Calculated properties

Task: estimate the r2SCAN+rVV10 result for the (010) surface of C9H11Cd2NO13 (P-1) (ending in half a plane of H2O2 over H).
Answer: displacement of surface oxygen atoms away from the middle of the slab -0.10 angstrom and displacement of surface hydrogen atoms away from the middle of the slab 0.05 angstrom

Task: estimate the r2SCAN result for Al_Si-O_N in sinoite (Si₂N₂O).
Answer: lowest energy found at a separation of 3.21 Å relative to the nearest-neighbor pair (charge state 0) 0.81 eV, lowest energy found at a separation of 3.23 Å relative to the nearest-neighbor pair (charge state 0) 0.82 eV, lowest energy found at a separation of 3.47 Å relative to the nearest-neighbor pair (charge state 0) 0.82 eV, lowest energy found at a separation of 3.89 Å relative to the nearest-neighbor pair (charge state 0) 0.90 eV and lowest energy found at a separation of 3.9 Å relative to the nearest-neighbor pair (charge state 0) 0.89 eV

Q: What does r2SCAN give for the (100) facet of CeNiGa₆ (P4/mmm) (4 Ga termination above CeNiGa₂ and, on the other side, CeNiGa₂ termination above 4 Ga)?
A: The γ_avg is 1.06 J/m2 and the mean tensile surface stress averaged over in-plane directions is 2.2 N/m.

Task: estimate the r2SCAN+U result for the (100) surface of BiMnO(AsO4) (P-1) (ending in BiO over O).
Answer: Mn magnetic moment (topmost sites, within atomic spheres) 4.14 μB

Q: What does r2SCAN give for a neutral V_C center in rhombohedral Ni₃C (in the carbon-rich limit)?
A: The unrelaxed defect formation energy is 0.42 eV and the change in total magnetic moment is 0.0 μB.

Q: What does r2SCAN give for Fe as a dilute alloying solute in CsCl-type RuSi (Pm3̄m) (remark: it replaces Si; with a chemical potential of -1.3 eV for the replaced atom)?
A: The impurity solution energy relative to its pure element is -0.67 eV.

Q: What does HSE06 give for B_Si-V_Ge in zinc-blende SiGe (alloy with ordered site occupancy) (remark: B_Si–v_Ge(-1) can rearrange into a lower defect; B_Si(-1) can rearrange into a lower defect; v_Ge(-1) can rearrange into a lower defect)?
A: The binding energy of the complex for EF at midgap (isolated defects minus complex) is 0.11 eV.

Task: estimate the r2SCAN with HSE06 band edges result for a V_N center in Ba₄TiN₄ (P1̄) (lattice site 2i, frac. coords [0.08, 0.64, 0.14]) (remark: further charges may be stable).
Answer: emission linewidth at 300 K for electron capture by the +2 charge state 0.32 eV

Q: What does r2SCAN give for the (101̄1) facet of Ti₃Ru₄Zn (R3̄m) (a half-occupied layer of Zn termination above Ru)?
A: The average surface stress (fxx + fyy)/2 (positive in tension) is 2.2 N/m.

Task: estimate the r2SCAN with HSE06 band edges result for Zr on Ho's site in HoAl3(BO3)4 (R32) (in the growth that favours it most).
Answer: midgap formation energy 0.46 eV

Q: What does r2SCAN give for the (100) facet of half-Heusler ZrPtSn (Pt termination above ZrSn, from the bulk band edges)?
A: The electron affinity χ is 3.88 eV.

Task: estimate the r2SCAN result for one iridium and one zirconium atom with their lattice sites swapped in Sr₂ZrIrO₆ (I4/m) (charge: 0).
Answer: energy cost of swapping two nearby atoms 0.73 eV